First-principles data

* monoclinic IGZO (InGaZnO₄) (space group P2/m), tungsten–oxygen complex (W(In)–Oᵢ), cation-ordered model, 6-fold O-coordinated In site, mean neighbour distance 2.19 Å, spin moment 0 μB at charge +1 and 1 μB at charge 0, higher-energy local minimum at charge +1: HISS configuration coordinate displacement ΔQ for the +1/0 transition 2.63 amu^½ Å, peak atomic displacement for the +1/0 charge-state pair 0.14 angstrom
* zinc oxide (ZnO), vacancy–hydrogen complex (Vac(Zn)–Hᵢ), total magnetic moment 2 μB for q = +1 and 1 μB for q = 0: HSE06 hybrid DFT configuration coordinate displacement ΔQ for the +1/0 transition 2.96 amu^½ Å, peak atomic displacement for the +1/0 charge-state pair 0.23 angstrom
* silicon (Si), tellurium–carbon complex (Te(Si)–Cᵢ), total magnetic moment 1 μB for q = +1 and 0 μB for q = 0: HISS configuration coordinate displacement ΔQ for the +1/0 transition 1.04 amu^½ Å, peak atomic displacement for the +1/0 charge-state pair 0.11 angstrom
* 4H-SiC (space group P63mc), Ge on Si's site next to a vacancy of Si, on the hexagonal site of Si and the hexagonal site of Si, net spin 2 μB at charge 0 and 3 μB at charge -1, in a metastable form at charge 0: r2SCAN meta-GGA (remark: the same atoms are lower as another defect; may be a broken-symmetry spin state; the pair isn't bound at some charges) configuration coordinate displacement ΔQ for the 0/-1 transition 0.61 amu^½ Å, peak atomic displacement for the 0/-1 charge-state pair 0.05 angstrom
* H interstitial near the interfaces of a HfO₂/SiO₂/Si(001) gate stack, interface 3, second contact of SiO₂ with HfO₂, 2.8 Å into a-SiO₂, charge +1: bonded to 1 O, charge -1: bonded to 1 Si: HSE06 hybrid DFT (remark: one site in one model; includes a wider rearrangement of the stack; its rebonding leaves an atom further out short of a bond; this method missed its lab check; includes rebonding) configuration coordinate displacement ΔQ for the +1/-1 transition 21.0 amu^½ Å
* O vacancy near the interface of Hf₀.₅Zr₀.₅O₂/SiO₂ on Si(001), 1.7 Å deep in amorphous Hf₀.₅Zr₀.₅O₂ from its first interface with SiO₂, interface 2, site bonded to 3 Hf: HSE06 hybrid DFT (remark: one site in one model; not converged with the cell's size; a lower structure may be missing; this method missed its lab check; includes rebonding) configuration coordinate displacement ΔQ for the +2/0 transition 12.6 amu^½ Å
* monoclinic hafnium oxide (space group P2₁/c), aluminum–vacancy complex (Al(Hf)–Vac(O)), O site surrounded by 3 Hf atoms averaging 2.08 Å away, m_tot(q = +1) = 0 μB, m_tot(q = 0) = 1 μB: HSE06 hybrid DFT configuration coordinate displacement ΔQ for the +1/0 transition 3.39 amu^½ Å, peak atomic displacement for the +1/0 charge-state pair 0.20 angstrom
* Mg on Al's site near the interface of amorphous Al2O3 on amorphous InGaZnO4, 0.5 Å into the amorphous Al2O3 from interface 2, at a site bonded to 4 O: HSE06 hybrid DFT (remark: one site in one model; a metastable level; involves a charge at which the stack's own anions bond to each other; not converged with the cell's size; this method missed its lab check; includes rebonding) configuration coordinate displacement ΔQ for the +1/0 transition 5.3 amu^½ Å
* anatase titanium dioxide (space group I4₁/amd), oxygen-site nitrogen (N(O)), μ_tot(q = +3) = 2 μB, μ_tot(q = +2) = 1 μB, q = +3 in a metastable atomic configuration: DD-r2SCAN (remark: one charge is never the lowest (negative U)) configuration coordinate displacement ΔQ for the +3/+2 transition 4.56 amu^½ Å, peak atomic displacement for the +3/+2 charge-state pair 0.73 angstrom
* α-Al2O3 (space group R-3c), Pt on Al's site, net spin 0 μB at charge +1 and 1 μB at charge 0: DD-r2SCAN configuration coordinate displacement ΔQ for the +1/0 transition 1.69 amu^½ Å, peak atomic displacement for the +1/0 charge-state pair 0.20 angstrom
* c-boron nitride, boron-site cobalt (Co(B)), total magnetic moment 1 μB for q = +1 and 2 μB for q = 0: HSE06 hybrid DFT configuration coordinate displacement ΔQ for the +1/0 transition 0.76 amu^½ Å, peak atomic displacement for the +1/0 charge-state pair 0.09 angstrom
* cubic carbon (C) (space group Fd3̄m), substitutional sulfur atom (S(C)), total magnetic moment 1 μB for q = +1 and 0 μB for q = 0: r2SCAN meta-GGA configuration coordinate displacement ΔQ for the +1/0 transition 1.72 amu^½ Å, peak atomic displacement for the +1/0 charge-state pair 0.17 angstrom